DFT results

## F on O's site in amorphous Ga2O3, at an O site originally bonded to Ga at 1.81 Å, Ga at 1.89 Å, Ga at 1.90 Å
r²SCAN results
remark: a learned potential made the glass; not checked against measurements; one site in one model; the ion has left its site, so it's more like an interstitial near a neutral vacancy
transition level (+/−) below Ec: -0.06 eV

## N-doped amorphous In-Ga-O (one N_O, In:Ga = 1:2), O site, d(Ga–O) = 1.84, 1.88 Å and d(In–O) = 2.17 Å in the defect-free cell
HSE06 (relaxed in HSE06) results
remark: a learned potential made the glass; not checked against measurements, and a related check on crystals missed; one site in one model
acceptor level (0/−) below Ec: 0.94 eV
acceptor level (0/−) above Ev: 1.91 eV